With r2SCAN, we obtain for an AlFe3Sc2(11-22) slab (P6_3/mmc, No. 194) a surface energy of 1.86 J/m2. Calculations on the (111) surface of MgRh3 (Pm-3m) with r2SCAN yield a surface energy of 1.71 J/m2.